{"formula": "monoclinic Cu2LuTe4Y", "sg": "P2/m", "xc": "r2SCAN", "lowest optical phonon at the zone centre (negative if imaginary) [cm⁻¹]": 45.53}
{"formula": "orthorhombic As4Ba2Co3Ir", "sg": "C222", "xc": "HSE06", "net magnetic moment [μB/atom]": 0.49}